Computed values

Q: What does r2SCAN+rVV10 give for Bi₆Rh (space group R3̄m)?
A: The magnetization M is 0.00 μB/atom.

Task: estimate the r²SCAN result for C₃Mo₂Nb₂ (space group C2/m).
Answer: density 8.10 g cm⁻³, energy relative to competing phases 41 meV atom⁻¹, cohesive energy (E_coh) 7.10 eV atom⁻¹ and N(EF) 0.47 per eV per atom

Q: What does r²SCAN give for OsTaO6 (space group Fm-3m)?
A: The density is 7.03 g cm⁻³, the energy relative to competing phases is 67 meV atom⁻¹, the cohesive energy (E_coh) is 6.01 eV atom⁻¹ and the N(EF) is 0.20 per eV per atom.

Task: estimate the r²SCAN result for the (110) surface of K2ZnSe2 (space group Ibam).
Answer: surface energy 0.27 J m-2

Q: What does r2SCAN+rVV10 give for Cu₃Hg₂I₇ (space group C222₁)?
A: The volume is 33.1 Å^3/atom.

Task: estimate the r2SCAN+U result for ZnNiGeO4 (space group Imma).
Answer: E_f -1.72 eV atom⁻¹

Task: estimate the r2SCAN+rVV10 result for GaVI3 (space group Cmcm).
Answer: splitting between the lowest and next conduction bands at the conduction band minimum 0.40 eV, minimum splitting between the top two valence bands near the VBM 0.00 eV, hole effective mass in the lightest direction 1.57 m0, effective hole mass mh* along the direction of largest mass 3.09 m0, absolute VBM offset between spin channels 0.93 eV and energy separation between the highest and second-highest valence bands at the VBM k-point 0.26 eV

Q: What does HSE give for Lu₂O₅Se₂Ti₂ (space group I4/mmm)?
A: The calculated smallest direct gap is 1.22 eV.

Task: estimate the r2SCAN+rVV10 result for Tl6Cd2Br3Cl7 (space group Cm).
Answer: volume 29.4 Å^3/atom

Q: What does r²SCAN give for ordered Ta₁.₅Nb₀.₅Ni(100) surface (space group Fmm2) (no spin)?
A: The E_vac − EF is 4.31 eV.

Task: estimate the r²SCAN result for MoO₆Sr₃ (space group P2₁/c).
Answer: volume 14.2 Å^3/atom

Q: What does r²SCAN give for BLiO₆Si₂(102) surface (space group I4̄2d) (remark: may be polar)?
A: The surface energy is 1.23 J m-2.